Simulation summary

solid Mn2(C8H6)(CO)6 (C8H6 has SMILES C1=CC2=CC=CC2=C1), molecular crystal, space group P-1, 1 formula unit per primitive cell by rev-vdW-DF2 (remark: this method missed its lab check on differences between like compounds) → zero-point energy change on sublimation -5.0 kJ mol⁻¹
solid Ni(tBu-dad)2, molecular crystal, space group P21/c by rev-vdW-DF2 (remark: this method missed its lab check on differences between like compounds) → zero-point energy change on sublimation -1.4 kJ mol⁻¹
sublimation of HgI2, layered solid with P42/nmc symmetry and 2 formula units per primitive unit cell by rev-vdW-DF2 (remark: this method missed its lab check on differences between like compounds; the volume may be wrong, to judge by measurements) → zero-point energy change on sublimation -0.9 kJ mol⁻¹
sublimation of CdBr2, layered solid with P63mc symmetry and 2 formula units per primitive unit cell by rev-vdW-DF2 (remark: this method missed its lab check on differences between like compounds) → zero-point energy change on sublimation -1.5 kJ mol⁻¹
sublimation Mg2(C8H11N2)2(tBu)2(s) → Mg2(C8H11N2)2(tBu)2(g) (C8H11N2 has SMILES CC(C)N=Cc1ccc[n-]1), crystal of discrete molecules packed in P-1, 1 f.u. in the primitive cell by rev-vdW-DF2 (remark: this method missed its lab check on differences between like compounds) → zero-point energy change on sublimation -5.1 kJ mol⁻¹